DFT results

HfSiC₂ (P3m1) / HSE06@PBE / theoretical electronic band gap: 1.9 eV